Relaxed structures from a DFT study of Ge on As's site at the Ga core of the 90° Shockley partial in GaAs (F-43m)

They can include metastable forms and reference structures, such as a clean host or a free molecule. Learned potentials proposed many of the starting structures, and made any amorphous part.

The defect in the dipole's cell (As287Ga288Ge, charge -1), relaxed in r2SCAN:
576
Lattice="19.6274 -19.6999 0.0151 21.968 19.6999 -0.0305 0 0 16.0337" pbc="T T T"
Ga 22.722 -15.998 0.009
As 15.68 -13.529 0.01
As 22.625 -13.54 0.007
Ga 18.004 -12.709 0.011
As 10.981 -10.247 0.021
As 17.971 -10.25 0.008
Ga 20.292 -9.433 0.006
As 20.326 -6.975 0.006
As 27.202 -6.992 -0.001
Ga 22.643 -6.152 0.002
Ga 29.505 -6.202 0.018
Ga 8.596 -6.107 0.017
Ga 15.707 -6.133 0
As 8.507 -3.653 0.016
As 22.764 -3.691 0.001
As 29.56 -3.743 0.012
Ga 3.81 -2.863 0.014
Ga 18.188 -2.861 0
Ga 25.083 -2.862 -0.007
As 18.527 -0.418 0.002
Ga 1.105 0.415 0.021
As 35.444 2.829 0.004
As 21.14 2.873 -0.004
Ga 16.601 3.73 -0.003
Ga 23.467 3.707 -0.007
Ga 37.756 3.714 -0.012
As 30.601 6.109 0.03
As 16.722 6.175 0.005
As 23.58 6.163 -0.003
Ga 18.996 6.995 -0.003
Ga 25.907 6.978 0.002
Ga 32.938 6.965 0
As 12.132 9.402 -0.014
As 19.026 9.443 0.002
As 25.946 9.439 -0.002
Ga 14.427 10.197 0.025
Ga 21.319 10.268 -0.006
Ga 28.271 10.266 0.01
As 21.281 12.723 -0.01
As 28.247 12.729 -0.006
Ga 16.684 13.461 -0.009
Ga 23.582 13.547 -0.013
As 23.472 16.002 -0.022
Ga 18.846 16.799 -0.021
As 3.446 -0.413 0.077
Ga 7.913 0.399 0.055
Ga 30.585 3.624 0.085
As 14.402 12.64 0.068
Ga 31.87 -3.017 0.215
Ga 13.931 0.653 0.279
As 32.427 -0.626 0.723
Ga 11.681 0.595 1.296
As 34.72 -0.615 1.742
Ga 12.181 -6.039 1.943
As 12.243 -3.561 1.853
As 28.79 -0.473 1.949
Ga 24.324 0.428 1.932
As 10.971 2.919 1.906
Ga 13.23 3.802 1.922
Ga 8.712 7.001 1.941
As 16.98 -16.815 2.011
Ga 19.287 -15.985 2.015
As 19.171 -13.533 2.012
As 26.049 -13.509 1.987
Ga 14.472 -12.739 2.016
Ga 21.479 -12.716 2.009
As 14.467 -10.258 2.009
As 21.441 -10.261 2.006
As 28.307 -10.264 1.987
Ga 30.617 -9.513 1.999
Ga 9.817 -9.381 2.03
Ga 16.804 -9.43 2.014
Ga 23.744 -9.435 2.006
As 30.604 -7.083 2.007
As 16.842 -6.964 2.019
As 23.77 -6.982 2.005
As 9.83 -6.891 2.016
Ga 26.075 -6.176 2
Ga 19.179 -6.149 2.012
As 5.025 -3.667 2.026
As 19.306 -3.69 2.015
As 26.166 -3.717 1.998
Ga 35.103 -3.035 2.007
Ga 21.642 -2.855 2.001
Ga 28.469 -2.931 2.013
Ga 14.691 -2.808 1.985
As 21.971 -0.407 1.983
Ga 17.492 0.42 2.035
Ga 39.27 0.432 1.971
As 4.236 2.871 1.998
As 17.726 2.873 1.998
As 24.637 2.875 1.987
Ga 34.154 3.578 2.008
Ga 6.494 3.749 1.958
Ga 20.018 3.692 2.011
Ga 27.007 3.673 1.997
As 27.087 6.142 2
As 34.101 6.079 1.995
As 13.26 6.231 2.012
As 20.126 6.151 2.001
Ga 29.434 6.949 2.04
Ga 15.564 6.969 1.998
Ga 22.429 6.985 2.003
As 15.579 9.411 2.025
As 22.47 9.445 2.001
As 29.463 9.436 2.014
Ga 17.865 10.236 2.006
Ga 24.783 10.273 2.001
As 17.829 12.686 2.007
As 24.76 12.734 1.995
Ga 20.113 13.522 1.996
Ga 27.078 13.573 2.001
As 20.002 15.977 1.983
Ga 22.282 16.816 1.98
As 21.955 19.273 1.985
Ga 32.889 -6.306 2.114
Ga 7.348 -2.787 2.064
As 15.208 -0.41 2.07
Ga 4.651 0.423 2.064
As 31.707 2.775 2.137
As 32.853 -3.873 2.238
As 7.033 -0.335 2.202
Ga 31.033 0.399 2.453
As 11.751 -0.359 3.642
Ga 11.2 -2.741 3.918
As 38.072 -0.429 3.913
Ga 27.645 0.408 3.903
Ga 35.69 0.417 3.879
Ga 9.857 3.791 3.911
As 9.847 6.228 3.942
As 20.438 -16.824 4.017
Ga 22.732 -15.997 4.02
As 15.676 -13.541 4.014
As 22.62 -13.546 4.013
Ga 18.001 -12.718 4.014
Ga 24.914 -12.726 4.005
As 10.982 -10.257 4.026
As 17.973 -10.26 4.012
As 24.867 -10.278 4.007
Ga 27.163 -9.483 3.996
Ga 13.306 -9.381 4.005
Ga 20.293 -9.441 4.01
As 20.329 -6.984 4.009
As 27.159 -7.047 4.004
As 13.326 -6.895 3.983
Ga 29.467 -6.335 4.01
Ga 22.642 -6.153 4.006
Ga 15.686 -6.11 4.024
Ga 8.674 -5.994 4.027
As 29.459 -3.918 4
As 36.234 -3.768 4.031
As 22.761 -3.698 4.002
As 15.784 -3.65 4.034
As 8.702 -3.49 4.032
Ga 3.784 -2.876 4.018
Ga 25.074 -2.874 3.998
Ga 18.163 -2.847 4.019
As 3.442 -0.422 4.016
As 25.347 -0.421 3.973
Ga 1.126 0.421 3.994
Ga 14.053 0.406 4.049
Ga 20.872 0.421 4.025
As 28.149 2.832 4.024
As 14.27 2.877 3.955
As 21.164 2.871 4.008
As 35.414 2.86 3.995
As 7.566 2.999 3.993
Ga 16.571 3.668 3.991
Ga 23.489 3.703 3.999
Ga 37.753 3.702 3.977
As 16.675 6.13 4.006
As 23.596 6.165 4
Ga 12.137 7.021 4
Ga 18.971 6.953 4.002
Ga 25.923 6.99 4.002
Ga 32.94 6.951 4.008
As 12.124 9.45 4.014
As 19.007 9.409 4.006
As 25.969 9.46 4.001
Ga 14.436 10.188 4.035
Ga 21.302 10.247 4.004
Ga 28.299 10.306 4.01
As 21.269 12.704 4
As 28.307 12.789 3.999
Ga 16.685 13.479 4.018
Ga 23.569 13.532 3.996
As 23.453 15.987 3.986
Ga 18.848 16.818 3.98
As 18.525 -0.406 4.075
Ga 30.568 3.615 4.132
As 30.596 6.102 4.073
As 14.42 12.62 4.078
Ga 31.669 -3.044 4.242
Ga 8.075 0.612 4.289
As 31.154 -0.639 4.769
Ga 10.312 0.6 5.334
As 28.851 -0.62 5.762
As 34.775 -0.479 5.927
Ga 39.248 0.42 5.927
As 10.937 2.926 5.902
As 16.956 -16.824 6.015
Ga 19.27 -15.998 6.019
As 19.161 -13.542 6.02
As 26.043 -13.505 6.026
Ga 14.509 -12.698 6.019
Ga 21.471 -12.725 6.019
As 21.433 -10.269 6.017
As 28.307 -10.262 6.002
As 14.486 -10.232 6.006
Ga 30.608 -9.481 6.032
Ga 9.818 -9.387 6.03
Ga 16.82 -9.425 6.016
Ga 23.735 -9.446 6.008
As 30.6 -7.05 6.041
As 16.859 -6.968 6.012
As 23.756 -6.995 6.012
As 9.829 -6.898 6.029
Ga 19.191 -6.152 6.013
Ga 26.061 -6.204 6.009
Ga 12.178 -6.048 6.01
As 26.128 -3.757 6.01
As 4.998 -3.698 6.015
As 19.321 -3.698 6.009
As 12.233 -3.565 6.009
Ga 28.425 -3.024 5.984
Ga 21.655 -2.864 6.01
Ga 35.076 -2.944 6.018
Ga 7.306 -2.809 6.013
As 21.991 -0.418 6.018
Ga 24.306 0.439 5.999
As 4.228 2.875 6.014
As 17.693 2.865 6.008
As 24.626 2.884 6.011
Ga 13.235 3.704 5.969
Ga 20.01 3.683 6.003
Ga 26.978 3.701 6.003
Ga 34.234 3.694 6.038
Ga 6.494 3.753 6.019
As 20.119 6.144 6.007
As 13.252 6.159 5.989
As 27.077 6.162 6.014
As 34.154 6.156 6.011
Ga 15.551 6.948 6.012
Ga 8.711 6.996 5.96
Ga 22.428 6.973 6.004
Ga 29.419 6.977 6.049
As 15.571 9.394 6.037
As 22.466 9.433 6.006
As 29.457 9.454 6.023
Ga 17.863 10.214 6.01
Ga 24.78 10.257 6.005
As 17.836 12.663 6.01
As 24.749 12.716 5.999
Ga 20.112 13.526 6.002
Ga 27.065 13.549 5.997
As 20.002 15.986 5.989
Ga 22.285 16.825 5.989
As 21.972 19.285 5.963
Ga 32.897 -6.293 6.092
Ga 14.647 -2.777 6.056
As 6.749 -0.4 6.093
Ga 4.47 0.412 6.054
Ga 17.326 0.42 6.072
As 32.865 -3.858 6.172
As 14.932 -0.33 6.198
As 31.908 2.827 6.151
Ga 32.549 0.444 6.459
As 10.197 -0.385 7.644
Ga 10.818 -2.77 7.915
As 25.509 -0.421 7.938
Ga 27.899 0.42 7.898
Ga 35.928 0.393 7.883
Ga 9.873 3.767 7.923
As 20.425 -16.827 8.026
Ga 22.717 -15.998 8.026
As 15.68 -13.53 8.027
As 22.622 -13.54 8.023
Ga 18.004 -12.711 8.027
Ga 24.906 -12.681 8.016
As 17.973 -10.253 8.024
As 10.982 -10.247 8.038
As 24.877 -10.236 8.016
Ga 13.317 -9.412 8.015
Ga 20.293 -9.435 8.022
Ga 27.182 -9.439 8.004
As 20.328 -6.977 8.022
As 27.2 -6.99 8.016
As 13.358 -6.941 7.992
Ga 22.644 -6.154 8.019
Ga 29.502 -6.197 8.036
Ga 8.596 -6.111 8.034
Ga 15.708 -6.138 8.017
As 36.225 -3.796 8.005
As 8.504 -3.656 8.034
As 15.836 -3.684 8.011
As 22.767 -3.694 8.017
As 29.559 -3.739 8.029
Ga 3.808 -2.865 8.031
Ga 18.195 -2.867 8.017
Ga 25.085 -2.864 8.01
As 18.536 -0.424 8.018
As 38.223 -0.436 7.965
Ga 1.102 0.415 8.037
Ga 20.854 0.421 8.001
As 35.443 2.829 8.02
As 7.626 2.879 7.998
As 21.143 2.871 8.012
As 28.19 2.859 7.983
As 14.358 2.999 8.007
Ga 16.641 3.744 8.016
Ga 23.471 3.707 8.01
Ga 37.756 3.713 8.004
As 30.602 6.109 8.047
As 9.84 6.203 7.961
As 16.706 6.181 8.022
As 23.58 6.163 8.014
Ga 12.14 6.974 7.992
Ga 18.999 6.984 8.014
Ga 25.908 6.978 8.019
Ga 32.939 6.964 8.016
As 12.13 9.409 8.003
As 19.02 9.434 8.019
As 25.945 9.439 8.015
Ga 14.427 10.198 8.042
Ga 21.315 10.261 8.01
Ga 28.271 10.265 8.027
As 21.277 12.718 8.007
As 28.246 12.728 8.011
Ga 16.684 13.46 8.007
Ga 23.58 13.543 8.004
As 23.47 15.999 7.995
Ga 18.846 16.798 7.996
As 3.442 -0.416 8.093
Ga 7.906 0.398 8.076
Ga 30.587 3.624 8.102
As 14.401 12.64 8.085
Ga 31.87 -3.016 8.232
Ga 13.89 0.617 8.288
As 32.427 -0.625 8.74
Ga 11.645 0.612 9.325
As 34.721 -0.615 9.759
As 12.245 -3.564 9.87
Ga 24.328 0.427 9.949
As 10.967 2.934 9.91
As 16.979 -16.815 10.028
Ga 19.285 -15.985 10.033
As 19.171 -13.534 10.029
As 26.044 -13.507 10.003
Ga 14.473 -12.741 10.033
Ga 21.478 -12.716 10.026
As 14.468 -10.26 10.026
As 21.441 -10.261 10.024
As 28.304 -10.258 10.004
Ga 30.614 -9.507 10.016
Ga 9.818 -9.382 10.047
Ga 16.806 -9.435 10.029
Ga 23.743 -9.435 10.024
As 30.603 -7.078 10.023
As 16.846 -6.97 10.032
As 23.77 -6.982 10.023
As 9.83 -6.892 10.034
Ga 19.181 -6.153 10.028
Ga 26.075 -6.176 10.018
Ga 12.182 -6.044 9.96
As 5.023 -3.668 10.043
As 19.311 -3.693 10.032
As 26.167 -3.717 10.016
Ga 35.103 -3.035 10.024
Ga 21.646 -2.858 10.017
Ga 28.469 -2.93 10.031
Ga 14.692 -2.806 9.995
As 28.79 -0.472 9.967
As 21.975 -0.41 10
Ga 17.501 0.411 10.049
Ga 39.269 0.432 9.988
As 4.23 2.87 10.013
As 17.715 2.868 10.023
As 24.643 2.874 10.001
Ga 34.154 3.578 10.026
Ga 20.017 3.694 10.02
Ga 27.011 3.673 10.012
Ga 6.486 3.751 9.974
Ga 13.216 3.814 9.984
As 27.088 6.142 10.017
As 34.101 6.078 10.012
As 13.266 6.236 10.019
As 20.125 6.151 10.02
Ga 8.704 7.008 9.961
Ga 15.572 6.975 10.031
Ga 22.43 6.985 10.019
As 15.578 9.414 10.043
As 22.469 9.444 10.018
As 29.463 9.436 10.031
Ga 17.866 10.234 10.025
Ga 24.783 10.272 10.018
As 17.828 12.685 10.024
As 24.759 12.733 10.012
Ga 20.112 13.521 10.013
Ga 27.077 13.572 10.018
As 20.001 15.976 10
Ga 22.281 16.816 9.997
As 21.953 19.273 10.001
Ga 32.889 -6.306 10.131
Ga 7.345 -2.789 10.081
As 15.211 -0.398 10.08
Ga 4.644 0.422 10.081
Ga 29.435 6.949 10.057
As 7.025 -0.337 10.219
As 31.708 2.775 10.155
As 32.852 -3.872 10.255
Ga 31.033 0.399 10.471
As 11.759 -0.356 11.653
Ga 11.199 -2.741 11.932
As 38.072 -0.429 11.931
Ga 27.645 0.408 11.921
Ga 35.69 0.417 11.896
Ga 9.847 3.801 11.938
As 20.437 -16.824 12.034
Ga 22.731 -15.996 12.038
As 15.676 -13.541 12.032
As 22.619 -13.545 12.031
Ga 18.001 -12.718 12.032
Ga 24.913 -12.725 12.025
As 10.982 -10.257 12.043
As 17.973 -10.26 12.03
As 24.866 -10.277 12.025
Ga 27.163 -9.482 12.016
Ga 13.306 -9.382 12.022
Ga 20.293 -9.441 12.028
As 20.329 -6.984 12.028
As 27.158 -7.047 12.023
As 13.326 -6.896 12
Ga 29.467 -6.335 12.029
Ga 22.642 -6.153 12.024
Ga 15.687 -6.113 12.032
Ga 8.675 -5.994 12.044
As 29.459 -3.918 12.018
As 36.234 -3.768 12.048
As 15.787 -3.654 12.038
As 22.761 -3.698 12.02
As 8.702 -3.488 12.048
Ga 3.783 -2.877 12.036
Ga 25.074 -2.875 12.016
Ga 18.165 -2.847 12.032
As 3.439 -0.422 12.033
As 25.347 -0.421 11.991
Ga 1.124 0.421 12.011
Ga 20.871 0.421 12.038
As 28.149 2.832 12.042
As 14.272 2.876 11.968
As 21.166 2.871 12.014
As 35.414 2.86 12.013
As 7.563 2.996 12
Ga 16.573 3.67 12.027
Ga 23.49 3.703 12.008
Ga 37.753 3.701 11.995
As 16.676 6.131 12.033
As 9.846 6.235 11.955
As 23.596 6.165 12.017
Ga 12.14 7.02 12.025
Ga 18.972 6.953 12.025
Ga 25.923 6.99 12.018
Ga 32.94 6.95 12.025
As 12.125 9.448 12.022
As 19.007 9.409 12.024
As 25.969 9.46 12.017
Ga 21.303 10.247 12.022
Ga 28.299 10.306 12.027
As 21.268 12.704 12.017
As 28.307 12.789 12.016
Ga 16.685 13.479 12.036
Ga 23.569 13.532 12.013
As 23.453 15.986 12.003
Ga 18.848 16.818 11.997
As 18.525 -0.405 12.093
Ga 14.061 0.405 12.072
Ga 30.568 3.615 12.149
As 30.596 6.102 12.09
Ga 14.437 10.188 12.057
As 14.42 12.621 12.095
Ga 31.668 -3.044 12.259
Ga 8.075 0.608 12.302
As 31.154 -0.639 12.787
Ga 10.312 0.613 13.343
As 28.851 -0.62 13.78
As 34.775 -0.479 13.944
Ga 39.248 0.42 13.945
As 10.939 2.933 13.903
As 16.957 -16.824 14.033
Ga 19.271 -15.997 14.037
As 19.161 -13.541 14.039
As 26.046 -13.506 14.041
Ga 14.509 -12.697 14.036
Ga 21.472 -12.725 14.037
As 21.433 -10.268 14.035
As 28.31 -10.265 14.019
As 14.486 -10.231 14.023
Ga 30.612 -9.488 14.048
Ga 9.817 -9.386 14.047
Ga 16.819 -9.421 14.032
Ga 23.735 -9.446 14.027
As 16.857 -6.964 14.027
As 23.756 -6.995 14.03
As 9.829 -6.897 14.046
Ga 26.061 -6.204 14.028
Ga 19.189 -6.149 14.03
Ga 12.178 -6.045 14.024
As 26.127 -3.757 14.028
As 4.999 -3.697 14.031
As 19.317 -3.695 14.026
As 12.235 -3.562 14.021
Ga 28.425 -3.025 14.003
Ga 21.651 -2.861 14.026
Ga 35.076 -2.944 14.035
Ga 7.308 -2.806 14.031
As 21.986 -0.415 14.036
Ga 24.302 0.44 14.015
As 4.232 2.876 14.029
As 17.708 2.87 14.031
As 24.621 2.885 14.025
Ga 13.257 3.679 14.028
Ga 20.013 3.681 14.012
Ga 26.974 3.701 14.019
Ga 6.5 3.752 14.035
As 13.249 6.148 13.996
As 20.122 6.144 14.027
As 27.076 6.163 14.03
As 34.154 6.157 14.028
Ga 15.544 6.943 14.045
Ga 8.716 6.992 13.983
Ga 22.428 6.974 14.02
As 22.468 9.434 14.023
As 29.456 9.454 14.039
Ga 17.863 10.216 14.029
Ga 24.78 10.258 14.021
As 17.836 12.665 14.026
As 24.75 12.717 14.016
Ga 20.113 13.528 14.019
Ga 27.065 13.55 14.014
As 20.003 15.987 14.006
Ga 22.285 16.826 14.006
As 21.972 19.286 13.982
As 30.602 -7.055 14.056
Ga 32.897 -6.294 14.109
Ga 14.653 -2.779 14.058
As 6.749 -0.399 14.109
Ga 4.47 0.413 14.07
Ga 17.315 0.428 14.087
Ga 34.233 3.694 14.055
Ga 29.418 6.977 14.066
As 15.572 9.392 14.055
As 32.865 -3.858 14.189
As 14.929 -0.343 14.217
As 31.907 2.827 14.169
Ga 32.549 0.444 14.476
As 10.203 -0.378 15.65
Ga 10.82 -2.761 15.926
Ga 27.896 0.42 15.915
Ga 35.928 0.393 15.9
Ga 9.888 3.751 15.945
As 20.429 -16.826 16.043
Ga 24.91 -12.683 16.033
As 24.88 -10.238 16.033
Ga 13.316 -9.408 16.032
Ga 27.186 -9.442 16.022
As 13.357 -6.938 16.008
As 36.225 -3.796 16.021
As 15.831 -3.681 16.027
As 25.506 -0.42 15.955
As 38.223 -0.436 15.982
Ga 20.846 0.425 16.018
As 7.631 2.879 16.014
As 28.185 2.86 16
Ge 14.364 2.985 16.022
As 9.848 6.193 15.978
Ga 12.151 6.964 16.007
